Calculations on the (010) face of M'-YTaO4 (5.4-Å-thick slab) with GGA-PBE yield an E_vac − E_CBM of 3.00 eV.